Crystal  Case  Theory  Remark  Smallest eigenvalue of the static dielectric tensor  Intermediate principal component of the diagonalized static dielectric tensor  Largest eigenvalue of the static dielectric tensor
rutile TiO2 with 1 Si for Ti in 8 formula units  (110) film at -2% biaxial strain, space group C2/m, the ideal rutile cell's axes a ≤ b, single domain at 0 K and fixed strain  r2SCAN+rVV10 with PBEsol's Born charges and ε∞  this method missed its lab check; for one orientation of the dopants; undoped rutile TiO2 comes out much too soft  39.1  55.2  66.3
perovskite SrTiO3/CaZrO3 (111) superlattice  1 and 1 cation planes in turn, stress-free, space group Pc, pseudocubic axes a ≤ b ≤ c, single domain at 0 K and fixed strain  DFT (LDA)  the same calculation in r2SCAN+rVV10 missed its lab check; the cell is polar, so this may be a frozen ferroelectric's response; omits the quantum motion that keeps real SrTiO3 non-polar  46.7  51.6  55.3
perovskite SrTiO3 with 2 Ba for Sr in 8 formula units  one quasi-random cell, stress-free, space group Cm, pseudocubic axes a ≤ b ≤ c, single domain at 0 K and fixed strain  r2SCAN+rVV10 with PBEsol's Born charges and ε∞  this method missed its lab check; a very soft mode makes the permittivity uncertain along one axis; the cell is polar, so this may be a frozen ferroelectric's response; omits the quantum motion that keeps real SrTiO3 non-polar  101  189  810
perovskite SrTiO3 with 1 Y for Ti and 1 Ta for Ti in 4 formula units  lowest arrangement found, stress-free, space group P1, pseudocubic axes a ≤ b ≤ c, single domain at 0 K and fixed strain  DFT-PBEsol  the same calculation in r2SCAN+rVV10 missed its lab check; the cell is polar, so this may be a frozen ferroelectric's response; omits the quantum motion that keeps real SrTiO3 non-polar  29.6  36.0  78.3